First-principles data

PET-MAD-S 1.6 (machine-learned potential) predicts that the sodium strontium gallium fluoride NaSrGaF6 in P312 has a lowest optical phonon frequency at Γ (imaginary shown as negative) of 44.16 cm⁻¹.
GGA-PBEsol gives intermetallic Ru2Al3 in I4/mmm (under biaxial strain of -1.5% in the (110) plane) a lowest optical phonon frequency at Γ (imaginary shown as negative) of 142.7 cm⁻¹.